Calculated properties

crystal  symmetry  system  theory  remark  highest-frequency Γ mode without LO–TO splitting [cm^-1]
La2O6W  Pmn21  -1.5% biaxial strain parallel to (001)  r2SCAN  without LO-TO splitting  895